DFT results

Compound & Case & Method & Remark & Result \\
\hline
AlN (P63mc) with O on 6.25% of the N sites (3.0×10²¹ cm⁻³) & periodic array of neutral dopants, at the undoped r2SCAN lattice, no spin-orbit coupling & r2SCAN & the same calculation in HSE06 missed its lab check & band-filling shift of the absorption edge for as many electrons in the rigid bands of the dopant-free host 1.128 eV; rigid-band electron optical effective mass of the undoped host at equal carrier density 0.548 m_0; unscreened plasma energy of the undoped host in the rigid-band approximation at the same electron concentration 2.75 eV \\
InAs (F-43m) with Ca on 3.12% of the In sites (5.6×10²⁰ cm⁻³) & periodic array of neutral dopants, at the undoped r2SCAN+rVV10 lattice, no spin-orbit coupling & TASK on r²SCAN geometries & the same calculation in HSE06 missed its lab check & energy upshift ΔE of the fundamental absorption edge 0.449 eV; hole optical mass 0.536 m_0; bare free-carrier plasmon energy 1.20 eV \\
bulk GaSb (F-43m) in which Te substitutes for 6.25% of the Sb (N_Te = 1.1×10²¹ cm⁻³) & neutral dopants in a periodic supercell, lattice constants fixed at the undoped r2SCAN+rVV10 values, without SOC & HSE06 on r²SCAN geometries & this method missed its lab check; the sampled k-points may miss some valleys & optical bandgap increase of the undoped host with as many excess electrons in a homogeneous neutralizing background 0.650 eV; optical mass m$_{opt}$ with the donors replaced by host atoms and jellium at the same free-electron count 0.201 m_0; unscreened free-carrier plasma energy of the undoped crystal with as many electrons and a uniform neutralising background 2.75 eV \\
In2O3 (Ia-3) with Ge on 1.56% of the In sites (4.8×10²⁰ cm⁻³) & periodic array of neutral dopants, site beside 6 O, at the undoped r2SCAN lattice, site symmetry -3, no spin-orbit coupling & LAK on r²SCAN geometries & the same calculation in HSE06 missed its lab check; another form is close in energy, and other methods may prefer it & band-filling shift of the absorption edge for as many electrons in the rigid bands of the dopant-free host 0.821 eV; rigid-band electron optical effective mass of the undoped host at equal carrier density 0.335 m_0; unscreened plasma energy of the undoped host in the rigid-band approximation at the same electron concentration 1.40 eV \\
bulk GaSb (F-43m) in which 3.12% of the gallium sites are occupied by silicon (impurity density 5.5×10²⁰ cm⁻³) & neutral dopants in a periodic supercell, lattice constants fixed at the undoped r2SCAN+rVV10 values, without SOC & r2SCAN & the same calculation in HSE06 missed its lab check & band-filling shift of the absorption edge for as many electrons in the rigid bands of the dopant-free host 0.592 eV; rigid-band electron optical effective mass of the undoped host at equal carrier density 0.171 m_0; unscreened plasma energy of the undoped host in the rigid-band approximation at the same electron concentration 2.11 eV \\
heavily magnesium-doped germanium (Fd-3m, 3.12% of sites substituted, 1.4×10²¹ cm⁻³) & periodically repeated neutral dopants, lattice constants fixed at the undoped r2SCAN values, no SOC, L-point conduction band edge & LAK on r²SCAN geometries & the same calculation in HSE06 missed its lab check & Burstein–Moss shift ΔE$_{BM}$ (undoped host, rigid bands, same hole concentration) 1.239 eV; Drude effective mass for an equal density of holes in the rigid bands of the undoped host 0.372 m_0; ħω_p (unscreened, undoped host in the RBA, equal hole density) 3.18 eV \\
cubic ZnS (F-43m) with Al on 3.12% of the Zn sites (8.0×10²⁰ cm⁻³) & periodic array of neutral dopants, at the undoped r2SCAN lattice, no spin-orbit coupling & TASK on r²SCAN geometries & the same calculation in HSE06 missed its lab check & band-filling shift of the absorption edge for as many electrons in the rigid bands of the dopant-free host 0.983 eV; rigid-band electron optical effective mass of the undoped host at equal carrier density 0.488 m_0; unscreened plasma energy of the undoped host in the rigid-band approximation at the same electron concentration 1.50 eV \\
InSb (F-43m) with Mg on 6.25% of the In sites (9.0×10²⁰ cm⁻³) & periodic array of neutral dopants, at the undoped r2SCAN+rVV10 lattice, no spin-orbit coupling & LAK on r²SCAN geometries & the same calculation in HSE06 missed its lab check & energy upshift ΔE of the fundamental absorption edge 0.710 eV; hole optical mass 0.425 m_0; bare free-carrier plasmon energy 1.71 eV \\
bulk ZnTe (F-43m) in which 1.56% of the tellurium sites are occupied by phosphorus (impurity density 2.8×10²⁰ cm⁻³) & neutral dopants in a periodic supercell, lattice constants fixed at the undoped r2SCAN+rVV10 values, without SOC & r2SCAN & the same calculation in HSE06 missed its lab check & energy upshift ΔE of the fundamental absorption edge 0.174 eV; hole optical mass 0.520 m_0; bare free-carrier plasmon energy 0.858 eV \\
InSb (F-43m) with Be on 3.12% of the In sites (4.5×10²⁰ cm⁻³) & periodic array of neutral dopants, at the undoped r2SCAN+rVV10 lattice, no spin-orbit coupling & LAK on r²SCAN geometries & the same calculation in HSE06 missed its lab check & energy upshift ΔE of the fundamental absorption edge 0.408 eV; hole optical mass 0.388 m_0; bare free-carrier plasmon energy 1.27 eV \\
bulk GaSb (F-43m) in which Be substitutes for 6.25% of the Ga (N_Be = 1.1×10²¹ cm⁻³) & neutral dopants in a periodic supercell, lattice constants fixed at the undoped r2SCAN+rVV10 values, without SOC & LAK on r²SCAN geometries & the same calculation in HSE06 missed its lab check & energy upshift ΔE of the fundamental absorption edge 0.761 eV; hole optical mass 0.358 m_0; bare free-carrier plasmon energy 2.06 eV \\
Zn$_{2}$SnO$_{4}$ (P$_{4122}$) with H at 1.56% of the O positions and a dopant density of 7.7×10^20 cm^-3 & ordered neutral dopant array, site next to 3 zinc and 1 tin atoms, undoped r2SCAN cell, site symmetry 1, no spin-orbit coupling & TASK on r²SCAN geometries & the same calculation in HSE06 missed its lab check & band-filling shift of the absorption edge for as many electrons in the rigid bands of the dopant-free host 0.881 eV; rigid-band electron optical effective mass of the undoped host at equal carrier density 0.416 m_0; unscreened plasma energy of the undoped host in the rigid-band approximation at the same electron concentration 1.60 eV \\
bulk GaSb (F-43m) in which 1.56% of the antimony sites are occupied by sulfur (impurity density 2.7×10²⁰ cm⁻³) & neutral dopants in a periodic supercell, lattice constants fixed at the undoped r2SCAN+rVV10 values, without SOC & r2SCAN & the same calculation in HSE06 missed its lab check; the sampled k-points may miss some valleys & optical bandgap increase of the undoped host with as many excess electrons in a homogeneous neutralizing background 0.454 eV; optical mass m$_{opt}$ with the donors replaced by host atoms and jellium at the same free-electron count 0.152 m_0; unscreened free-carrier plasma energy of the undoped crystal with as many electrons and a uniform neutralising background 1.58 eV \\
CdTe (F-43m) with Sb on 6.25% of the Te sites (9.0×10²⁰ cm⁻³) & periodic array of neutral dopants, at the undoped r2SCAN+rVV10 lattice, no spin-orbit coupling & LAK on r²SCAN geometries & the same calculation in HSE06 missed its lab check & Burstein–Moss shift ΔE$_{BM}$ (undoped host, rigid bands, same hole concentration) 0.373 eV; Drude effective mass for an equal density of holes in the rigid bands of the undoped host 0.643 m_0; ħω_p (unscreened, undoped host in the RBA, equal hole density) 1.39 eV \\
bulk CdTe (F-43m) in which 6.25% of the tellurium sites are occupied by nitrogen (impurity density 9.0×10²⁰ cm⁻³) & neutral dopants in a periodic supercell, lattice constants fixed at the undoped r2SCAN+rVV10 values, without SOC & TASK on r²SCAN geometries & the same calculation in HSE06 missed its lab check & energy upshift ΔE of the fundamental absorption edge -0.061 eV; hole optical mass 0.706 m_0; bare free-carrier plasmon energy 1.33 eV \\
cubic ZnS (F-43m) with I on 3.12% of the S sites (8.0×10²⁰ cm⁻³) & periodic array of neutral dopants, at the undoped r2SCAN lattice, no spin-orbit coupling & r2SCAN & the same calculation in HSE06 missed its lab check & band-filling shift of the absorption edge for as many electrons in the rigid bands of the dopant-free host 1.116 eV; rigid-band electron optical effective mass of the undoped host at equal carrier density 0.455 m_0; unscreened plasma energy of the undoped host in the rigid-band approximation at the same electron concentration 1.56 eV \\
heavily bromine-doped SnO$_{2}$ (P42/mnm) with 1.04% oxygen-site substitution (5.7×10²⁰ cm⁻³) & periodically repeated neutral impurities of C$_{2v}$ symmetry, r2SCAN lattice of the pure host, spin-orbit coupling not included & r2SCAN & the same calculation in HSE06 missed its lab check; another form is close in energy, and other methods may prefer it & band-filling shift of the absorption edge for as many electrons in the rigid bands of the dopant-free host 1.027 eV; rigid-band electron optical effective mass of the undoped host at equal carrier density 0.344 m_0; unscreened plasma energy of the undoped host in the rigid-band approximation at the same electron concentration 1.52 eV \\
Sc-doped InGaZnO$_{4}$ (R3m, 11.1% of Zn sites substituted, 1.4×10²¹ cm⁻³) & gallium and zinc occupying different crystal layers, neutral dopant superlattice, r2SCAN cell parameters of the undoped host, SOC excluded & HSE06 on r²SCAN geometries & this method missed its lab check & band-filling shift of the absorption edge for as many electrons in the rigid bands of the dopant-free host 1.341 eV; rigid-band electron optical effective mass of the undoped host at equal carrier density 0.455 m_0; unscreened plasma energy of the undoped host in the rigid-band approximation at the same electron concentration 2.03 eV \\
P63mc InN containing 2.0×10²¹ cm⁻³ of Ge_In substitutional defects (6.25% of In sites) & non-SOC calculation, ordered array of neutral impurities, host at its undoped r2SCAN lattice constants & HSE06 on r²SCAN geometries & this method missed its lab check & band-filling shift of the absorption edge for as many electrons in the rigid bands of the dopant-free host 2.386 eV; rigid-band electron optical effective mass of the undoped host at equal carrier density 0.522 m_0; unscreened plasma energy of the undoped host in the rigid-band approximation at the same electron concentration 2.30 eV \\
In$_{2}$O$_{3}$ (cubic, Ia-3) with a substitutional Ti content of 4.8×10²⁰/cm³ (1.56% of In lattice sites) & neutral impurity under periodic boundary conditions, site surrounded by 6 O, site-symmetry group 2, cell held at the undoped r2SCAN lattice, without spin-orbit coupling & TASK on r²SCAN geometries & the same calculation in HSE06 missed its lab check; another form is close in energy, and other methods may prefer it & band-filling shift of the absorption edge for as many electrons in the rigid bands of the dopant-free host 0.768 eV; rigid-band electron optical effective mass of the undoped host at equal carrier density 0.345 m_0; unscreened plasma energy of the undoped host in the rigid-band approximation at the same electron concentration 1.38 eV \\
β-Ga2O3 (C2/m) with Ce on 1.67% of the Ga sites (6.3×10²⁰ cm⁻³) & periodic array of neutral dopants, site beside 6 O, at the undoped r2SCAN lattice, no spin-orbit coupling & TASK on r²SCAN geometries & the same calculation in HSE06 missed its lab check; dopant states pin the Fermi level, so the carrier count is an estimate & band-filling shift of the absorption edge for as many electrons in the rigid bands of the dopant-free host 0.330 eV; rigid-band electron optical effective mass of the undoped host at equal carrier density 0.340 m_0; unscreened plasma energy of the undoped host in the rigid-band approximation at the same electron concentration 0.786 eV \\
bulk GaAs (F-43m) in which 3.12% of the gallium sites are occupied by mercury (impurity density 6.9×10²⁰ cm⁻³) & non-SOC calculation, ordered array of neutral impurities, host at its undoped r2SCAN lattice constants & LAK on r²SCAN geometries & the same calculation in HSE06 missed its lab check & Burstein–Moss shift ΔE$_{BM}$ (undoped host, rigid bands, same hole concentration) 0.415 eV; Drude effective mass for an equal density of holes in the rigid bands of the undoped host 0.426 m_0; ħω_p (unscreened, undoped host in the RBA, equal hole density) 1.49 eV \\
GaAlAs$_{2}$ (P-4m2) doped with tellurium to 3.4×10²⁰ cm⁻³ (1.56% of the arsenic sites) & ordered alloy, periodically repeated neutral dopants, lattice constants fixed at the undoped r2SCAN values, no SOC & LAK on r²SCAN geometries & the same calculation in HSE06 missed its lab check & band-filling shift of the absorption edge for as many electrons in the rigid bands of the dopant-free host 0.184 eV; rigid-band electron optical effective mass of the undoped host at equal carrier density 0.311 m_0; unscreened plasma energy of the undoped host in the rigid-band approximation at the same electron concentration 1.23 eV \\